When the band of the O-H stretch of OH bonded to Si (one mode per cell) at the reacting site after the step O-H* + O-Hf(NEtMe)3* → (O)2Hf(NEtMe)2* + HNEtMe (earlier: Hf(NEtMe)4 binds at O-H and loses NEtMe as HNEtMe) on a-SiO$_{2}$ with 4.1 surface OH sites per nm² (supercell cross-section 1.5 nm²) is calculated with PBEsol (remark: such values missed their lab check in r2SCAN+rVV10; one small patch, and a learned potential made the glass; the product may have lower forms), the harmonic wavenumber is 3629 cm-1.

We ran rev-vdW-DF2 on the band of the Si-H stretch of SiH bonded to three Si (one mode per cell) at the reacting site after the step Si2H5* → SiH* + SiH4(g) (at two bonded surface atoms (Si-Si2H5 and Si-H)) on otherwise H-terminated Si(110) (supercell cross-section 1.3 nm²) (remark: the product may have lower forms) and found that its harmonic wavenumber is 2112 cm-1.

When the band of the O-C stretch of CH3 bonded to O (one mode per cell) at the reacting site after the step N-H* + Hf(MeCp)2Me(OMe) → N-Hf(MeCp)2(OMe)* + CH4 on β-Si3N4(0001) with 6.0 NH2 and 6.0 NH per nm² (1.5 nm² cell) is calculated with r2SCAN+rVV10 (remark: such values missed their lab check in r2SCAN+rVV10; the product may have lower forms), the harmonic wavenumber is 1141 cm-1 and the harmonic wavenumber with D in place of H is 1154 cm-1.

We ran PBEsol on the band of the Si-H stretch of SiH3 bonded to Si (3 modes per cell) at the reacting site after the step SiH2(g) + H* → SiH3* (at a surface Si atom at a step's edge; with very narrow terraces) on H-covered 4H-SiC(000-1) with bilayer steps (2.6 nm² cell) (remark: the product may have lower forms) and found that its harmonic wavenumber (intensity-weighted mean) is 2120 cm-1.

When the band of the bend of OH bonded to two Al (the 2nd highest in wavenumber of 4 such; 2 modes per cell) at the reacting site before the step O-H* + O-MoF5* → (O)2MoF4* + HF (earlier: MoF6 binds at O-H and loses F as HF) on hydroxylated α-Al2O3(0001), with 15.3 bridging OH per nm² (1.4 nm² cell) is calculated with PBEsol (remark: such values missed their lab check in r2SCAN+rVV10), the harmonic wavenumber (intensity-weighted mean) is 832 cm-1.

We ran rev-vdW-DF2 on the band of the O-C stretch of C bonded to Mo and O (the higher in wavenumber of 2 such; one mode per cell) at the reacting site after the step Mo(CO)6 → Mo(CO)5* + CO on hydroxylated monoclinic HfO$_{2}$($\bar{1}$11) with terminal and bridging OH densities of 2.3 and 2.3 nm⁻² respectively (supercell cross-section 1.3 nm²) (remark: such values missed their lab check in r2SCAN+rVV10; the product may have lower forms) and found that its harmonic wavenumber is 1880 cm-1.